Simulation summary

At the r²SCAN+D3(BJ) level, HP1-silicon(IV) sulfide shows a hole mass (harmonic mean over directions) of 1.500 m_e. At the DFT (r2SCAN) level, Ti4CoNi3Si4 (space group Pm) (uniaxial [010] strain of -1.5%) shows a density of states within about 0.4 eV of the Fermi level of 0.588 states/eV per atom, an energy relative to the unstrained cell of 1.853 meV/atom and a uniaxial stress, positive in tension of -2.980 GPa. At the HSE06+BSE level, C2CdN2 (space group P4_2/mnm) shows a binding energy of the lowest direct exciton of 1.153 eV and a refractive index at 589 nm with excitons of 1.721. According to DFT-PBEsol, SnGe3Se3Te (space group Amm2) has a volume of 24 Å³/atom. According to EAM (force field), Fe3Co2Al3 (space group R3m) (remark: without LO-TO splitting) has a highest zone-center phonon of 320 cm-1. At the DFT (r2SCAN) level, a two-dimensional (2D) nanosheet of stannic sulfide (SnS2) (isotropic in-plane strain of +2.4%) shows an energy relative to the unstrained cell of 12.74 meV/atom and a mean in-plane stress, positive in tension of 2.122 N/m. At the hybrid DFT (HSE06) level, RbBrCl2 (space group R-3m) ((0001) plane strained biaxially by +2%, remaining dimensions unchanged) shows an electron effective mass of 0.97 m_e. According to optB88-vdW, KCu3S2 (space group R-3m) has a formation energy of -0.5 eV/atom. According to DFT (r2SCAN), RbAuTeSe2 (space group C2/c) has a shear modulus (Hill average) of 4.89 GPa, a Young's modulus (Hill average) of 13.19 GPa, a Poisson's ratio (Hill average) of 0.349, a longitudinal speed of sound in a polycrystal of 1.917 km/s and a transverse speed of sound in a polycrystal of 0.923 km/s. At the DFT-PBEsol level, MnCo2Ni (space group I-4m2) shows a lowest optical phonon at the zone centre (negative if imaginary) of 205.3 cm⁻¹. According to vdW-DF-cx, C14H10Cl4FeO2S7 (space group P-1) has a magnetic moment of 0.1 μB/atom. According to PET-OMat-S (machine-learned potential), Cs2InCl5 (space group P4/mmm) (remark: without LO-TO splitting) has a highest zone-center phonon of 257 cm-1.